| Compound | Symmetry | Case | Functional | Remark | Result | measured |
|---|---|---|---|---|---|---|
| Mg3Ag2Te4 | P-43m | Sb substituting for Te, 1 in 16 | PET-OMAD-S (machine-learned potential) | - | substitution energy 1.59 eV | - |
| hafnium zirconium indium nitride Hf6ZrInN8 | Fm-3m | - | PBEsol | - | calculated band gap 0.00 eV | - |
| LaIrGe3 | I4mm | - | PBE | - | density of states within about 0.2 eV of the Fermi level 0.316 states/eV per atom | - |
| NbMoS2Se2 | P3m1 | neutral oxygen at an interstitial site, -0.8% biaxial strain in the (0001) plane, 24-atom supercell | PBE+D3(BJ) | - | density of states within about 0.4 eV of the Fermi level 0.237 states/eV per atom | - |
| SnGeBi4Te8 | C2/m | sheet, 1 layer | rVV10 | - | mean distance to the nearest neighbour 3.098 Å; height between the outermost atoms 11.35 Å; lattice constant a 4.441 Å; lattice constant b 7.705 Å | - |
| zinc-blende GaSb | - | - | PBEsol+D3(BJ) | - | volume 27.6 Å³ per atom | - |
| IrRh2Sn intermetallic | I4/mmm | (100) facet, t_film = 7.9 Å | PBEsol | - | density of states within about 0.2 eV of the Fermi level 0.889 states/eV per atom | - |
| cadmium indium gallium selenide CdInGaSe4 | I-4 | - | PET-OMAD-S (machine-learned potential) | - | elastic constant C44 24.27 GPa; highest zone-centre vibration of the computed cell 244.3 cm⁻¹; energy of mixing from CdIn2Se4 and CdGa2Se4 in the I-4 structure -2.424 meV/atom | - |
| hafnium zirconium titanium oxide HfZrTi2O8 | Cm | - | B3LYP | doubtful: it includes the strain energy of another functional's geometry | energy of mixing from ZrTiO4 and HfTiO4 in the C2/m structure 0.379 meV/atom | - |
| scandium gallium aluminum nitride ScGa2AlN4 | P2/m | - | PBEsol | - | shear modulus (Hill average) 134.6 GPa; Young's modulus (Hill average) 337.9 GPa; highest zone-centre vibration of the computed cell 700.0 cm⁻¹; Poisson's ratio (Hill average) 0.255; longitudinal speed of sound in a polycrystal 8.428 km/s; transverse speed of sound in a polycrystal 4.832 km/s | - |
| delta-WN(11-20) slab | - | t_film = 8.6 Å | WC | - | calculated band gap 0.00 eV | - |
| orthorhombic ZnSiN2 | Pna21 | - | PET-OMAD-S (machine-learned potential) | - | volume 10.3 Å³ per atom | - |
| ordered PbS0.5Se0.5 | P3m1 | - | PBEsol | - | hole mass (harmonic mean over directions) 0.242 m_e | - |
| ordered Sn0.5Ge0.5 | R-3m | - | RPBE | doubtful | density of states within about 0.2 eV of the Fermi level 0.020 states/eV per atom | - |
| orthorhombic PbHfO3 | Pbam | - | r²SCAN+rVV10 | doubtful: it includes the strain energy of another functional's geometry | formation energy -2.82 eV per atom | - |
| white tin (Sn) | - | (100) facet, t_film = 5.9 Å | PBEsol | - | density of states within about 0.4 eV of the Fermi level 0.601 states/eV per atom | - |
| ordered GaSe0.5S0.5(100) slab | Pmn21 | t_film = 9.3 Å | LAK | - | ionization energy 5.47 eV | - |
| aluminum niobium nitride AlNbN2 | R-3m | (11-20) facet, t_film = 7.2 Å | PET-MAD-S 1.6 (machine-learned potential) | - | surface energy 2.87 J/m² | - |
| WMoS2Se2 | Pm | tantalum-on-molybdenum substitution (site 2 of 2), substitution level 1/4 | PBE+D3(BJ) | doubtful | net spin moment of the cell 0.163 μB; largest spin moment on one atom 0.021 μB | - |
| Ti2WSi2Ge4 | C2 | - | LAK | doubtful: it includes the strain energy of another functional's geometry | formation energy -0.17 eV per atom | - |
| NbWSe2S2 | P3m1 | neutral tungsten-site vacancy, 24-atom cell, μ_i = μ_i(pure element) | SevenNet-0 (machine-learned potential) | doubtful: it includes the strain energy of another functional's geometry | formation energy 3.43 eV | - |
| cesium rubidium platinum iodide CsRbPtI6 | F-43m | - | PET-MAD-S 1.6 (machine-learned potential) | - | transverse speed of sound in a polycrystal 1.074 km/s; elastic Debye temperature 102.6 K | - |
| ZnAl2P2I2 | - | sheet | PBE+D3(BJ) | doubtful | ionization energy 5.10 eV | - |
| rhenium telluride ReTe2 | Pa-3 | (001) facet, t_film = 13.1 Å | PBE | - | density of states within about 0.2 eV of the Fermi level 0.568 states/eV per atom | - |
| zirconium selenide ZrSe3 | P21/m | isolated sheet, 2-layer | LDA | - | electron affinity 5.15 eV | - |
| CuTe | - | Se substituting for Te in a sheet, 1 in 16 | r²SCAN+D4 | - | density of states within about 0.4 eV of the Fermi level 0.356 states/eV per atom | - |
| yttrium scandium indium nitride YScInN3 | Pmmm | - | LDA | doubtful: it includes the strain energy of another functional's geometry | energy of mixing from Sc2InN3 and Y2InN3 in the Pmmm structure 21.59 meV/atom | - |
| Hf2CSi(100) slab | Pmn21 | t_film = 4.8 Å | r2SCAN | - | density of states within about 0.2 eV of the Fermi level 0.717 states/eV per atom | - |
| lithium copper zirconium antimonide LiCuZr4Sb6 | I-42m | - | PET-OMAD-S (machine-learned potential) | - | bulk modulus 89 GPa | - |
| 2H-SiC | P63mc | - | HSE06@PBE | - | calculated band gap 3.20 eV | band gap 3.3 eV (2H, 298 K, indirect, approximate) |
| potassium tin oxide KSnO3 | P4mm | lead-on-tin substitution, with 12.5% lead | r2SCAN | - | lattice constant a 3.792 Å; lattice constant c 5.817 Å; mean distance from the doped site to its 5 nearest neighbours 2.122 Å; change in volume per atom 1.219 % | - |
| Al12As9SbP2 | Pm | neutral arsenic-site vacancy (site 1 of 6), simulation box of 24 atoms | HSE06 | - | calculated gap between filled and empty levels 0.000 eV | - |